DFT results

- AgIr3 (Pm-3m): WC electronic DOS in a window of about ±0.4 eV centered on the Fermi energy 1.420 states/eV per atom
- body-centered cubic V: GGA-PBE electronic DOS in a window of about ±0.4 eV centered on the Fermi energy 1.634 states/eV per atom